First-principles data

Compound; Space group; Functional; Result
HfTiC; P3m1, trigonal; r2SCAN; "distance between the nearest titanium and carbon atoms 2.14 Å; distance between the nearest hafnium and carbon atoms 2.26 Å"
BaMg6Bi4; I4/mmm, tetragonal; r2SCAN+rVV10; "distance between the nearest magnesium and bismuth atoms 2.93 Å; distance between the nearest barium and bismuth atoms 3.78 Å"
Sr4YIn5; P4/mmm; r2SCAN; "distance between the nearest yttrium and indium atoms 3.27 Å; distance between the nearest strontium and indium atoms 3.49 Å"
Nd2Rh2In; P4/mbm, tetragonal; r2SCAN; "distance between nearest rhodium atoms 2.77 Å; distance between the nearest neodymium and rhodium atoms 2.89 Å; distance between the nearest rhodium and indium atoms 2.95 Å"
Sc2W2C3; C2/m, monoclinic; r2SCAN; "distance between the nearest tungsten and carbon atoms 2.03 Å; distance between the nearest scandium and carbon atoms 2.29 Å"
CsRb2TlCl6; R-3, rhombohedral; r2SCAN+rVV10; "distance between the nearest thallium and chlorine atoms 2.60 Å; distance between the nearest rubidium and chlorine atoms 3.27 Å; distance between the nearest cesium and chlorine atoms 3.35 Å"
ThIr2Zn2; P4/mmm, tetragonal; r2SCAN; "distance between the nearest iridium and zinc atoms 2.56 Å; distance between the nearest thorium and iridium atoms 3.10 Å"
V2PtC; P63/mmc, hexagonal; r2SCAN; "distance between the nearest vanadium and carbon atoms 2.00 Å; distance between the nearest vanadium and platinum atoms 2.72 Å"
Rb2HgPdCl6; I4/mmm, tetragonal; r2SCAN+rVV10; "distance between the nearest palladium and chlorine atoms 2.32 Å; distance between the nearest mercury and chlorine atoms 2.37 Å; distance between the nearest rubidium and chlorine atoms 3.66 Å"
HfMoB2; Amm2, orthorhombic; r2SCAN; "distance between nearest boron atoms 1.85 Å; distance between the nearest molybdenum and boron atoms 2.34 Å; distance between the nearest hafnium and boron atoms 2.44 Å"
YSc3C2Se2; P3m1, trigonal; r2SCAN; "distance between the nearest scandium and carbon atoms 2.38 Å; distance between the nearest yttrium and carbon atoms 2.47 Å; distance between the nearest scandium and selenium atoms 2.76 Å"
Sn3AsS6; P21/m, monoclinic; r2SCAN+rVV10; "distance between the nearest arsenic and sulfur atoms 2.30 Å; distance between the nearest tin and sulfur atoms 2.53 Å"
ZnIn6Ga3; P21/c, monoclinic; r2SCAN; "distance between the nearest zinc and gallium atoms 2.66 Å; distance between the nearest indium and gallium atoms 2.80 Å; distance between the nearest zinc and indium atoms 2.81 Å"
CaBi2O(BO3)2; Pnma, orthorhombic; r2SCAN+rVV10; "distance between the nearest boron and oxygen atoms 1.36 Å; distance between the nearest bismuth and oxygen atoms 2.09 Å; distance between the nearest calcium and oxygen atoms 2.31 Å"
Y3Ir2Si2; Cmcm, orthorhombic; r2SCAN; "distance between the nearest iridium and silicon atoms 2.44 Å; distance between the nearest yttrium and iridium atoms 2.93 Å"
CrPd2Cu2; C2/m, monoclinic; r2SCAN; "distance between nearest copper atoms 2.62 Å; distance between the nearest palladium and copper atoms 2.62 Å; distance between the nearest chromium and palladium atoms 2.63 Å"
La8GaBi5; I-4; r2SCAN+rVV10; "distance between the nearest lanthanum and gallium atoms 3.10 Å; distance between the nearest lanthanum and bismuth atoms 3.25 Å"
ThZnGe2; I4/mmm, tetragonal; r2SCAN; "distance between the nearest zinc and germanium atoms 2.60 Å; distance between nearest germanium atoms 2.87 Å; distance between the nearest thorium and germanium atoms 3.08 Å"
Zr6RhGa2; P-62m; r2SCAN; "distance between the nearest zirconium and rhodium atoms 2.66 Å; distance between the nearest zirconium and gallium atoms 2.94 Å"
Mg4AgGa3; Pmma; r2SCAN; "distance between the nearest magnesium and gallium atoms 2.87 Å; distance between the nearest magnesium and silver atoms 2.90 Å"
BaSn3; R-3m; r2SCAN; "distance between nearest tin atoms 2.97 Å; distance between the nearest barium and tin atoms 3.59 Å"
SrCo4Ge6; I-42m, tetragonal; r2SCAN; "distance between the nearest cobalt and germanium atoms 2.29 Å; distance between the nearest strontium and germanium atoms 3.07 Å"
Cs2NaNpCl6; I4/m, tetragonal; r2SCAN+rVV10; "distance between the nearest sodium and chlorine atoms 2.71 Å; distance between the nearest neptunium and chlorine atoms 2.72 Å; distance between the nearest cesium and chlorine atoms 3.60 Å"
ScMgRhSn; F-43m, cubic; r2SCAN; "distance between the nearest magnesium and tin atoms 2.85 Å; distance between the nearest scandium and magnesium atoms 2.85 Å; distance between the nearest scandium and rhodium atoms 2.85 Å"
La6Mg23As; Fm-3m, cubic; r2SCAN; "distance between nearest magnesium atoms 2.99 Å; distance between the nearest lanthanum and arsenic atoms 3.03 Å"
NbCoGe; Pnma, orthorhombic; r2SCAN; "distance between the nearest cobalt and germanium atoms 2.34 Å; distance between the nearest niobium and germanium atoms 2.66 Å"
C11H16ClNO3; P-1; r2SCAN+rVV10; "distance between the nearest hydrogen and oxygen atoms 0.98 Å; distance between the nearest hydrogen and nitrogen atoms 1.04 Å; distance between the nearest carbon and hydrogen atoms 1.08 Å; distance between the nearest carbon and nitrogen atoms 1.33 Å; distance between the nearest carbon and oxygen atoms 1.35 Å; distance between nearest carbon atoms 1.38 Å"
Mg3NiPt12; P4/mmm, tetragonal; r2SCAN; "distance between the nearest nickel and platinum atoms 2.72 Å; distance between nearest platinum atoms 2.72 Å; distance between the nearest magnesium and platinum atoms 2.76 Å"
Pd3Au2Zn2; C2/m, monoclinic; r2SCAN; "distance between the nearest gold and zinc atoms 2.65 Å; distance between the nearest palladium and zinc atoms 2.67 Å"
CaNiAu; Imma, orthorhombic; r2SCAN; "distance between nearest nickel atoms 2.61 Å; distance between the nearest nickel and gold atoms 2.65 Å; distance between the nearest calcium and nickel atoms 2.98 Å"
Mn3Si5; P-4n2, tetragonal; r2SCAN; distance between the nearest manganese and silicon atoms 2.24 Å
MgTi6Pd12; R-3, rhombohedral; r2SCAN; "distance between the nearest titanium and palladium atoms 2.60 Å; distance between the nearest magnesium and palladium atoms 2.81 Å"